DFT results

Formula, Space group, Functional, Cell volume per atom [Å³/atom]
NbPd5P, No. 123, r²SCAN, 15.3